First-principles data

| formula | symmetry | case | theory | remark | result |
|---|---|---|---|---|---|
| aqueous Ge(GeH3)3-H + NH2O⁻ reaction (Ge–H scission in a cluster model of Ge) | - | adduct-free direct pathway, 1 M etchant, 3 added explicit waters | LC-ωPBE-D3(BJ)/SMD//B3LYP-D4 | this method missed its lab check; the change with temperature is unreliable; ωB97M-V's barriers for Ge and SiGe are far above those from measured etch rates | log10 k (Eyring, per bond, k in s⁻¹, 80 °C, 1 M etchant) -7.1 |
| hexagonal TaN | No. 189 | I interstitial defect, energetically most favorable site, I supplied by HI precursor, H2 given off | RPBE on rescaled r2SCAN geometries | not checked against measurements; the small cell strains the interstitial, raising its energy | energy of solution ΔE_sol (ZPE not included) 12.35 eV; energy of solution corrected for zero-point vibrations using r2SCAN frequencies 12.39 eV |
| reaction Co(iPr-amd)2* → Co(iPr-amd)* + iPr-amd* on Si-terminated CoSi2(111) precovered with 4.0 CH3 per nm² | - | 1.49 nm² cell, iPr-amd: N,N'-diisopropylacetamidinate | RPBE//rev-vdW-DF2 | the surface itself rearranges; the program warned about an electronic state; a lower path may have been missed; DFT didn't follow the whole path; may be bound too weakly, as this method favours another spin; the reactant is unbound in this method, so this means little | forward barrier Ea,fwd, referenced to the adsorbed reactant 4.27 eV |
| monoclinic InGaZnO4 | No. 10 | complex of substitutional Li on the Zn site and Zn on the Ga site, Ga and Zn ordered in rows, charge -1, spin 1/2, about C1 symmetry, nucleus: In with 6 O at 2.14 to 2.25 Å, 3.11 Å from the atom with the most spin | DD-PBE0 on HSE06 geometries | the isotropic part lacks core polarization | ¹¹⁵In isotropic hyperfine constant -20.6 MHz; ¹¹⁵In dipolar hyperfine coupling T (A∥ = A_iso + 2T) -0.43 MHz |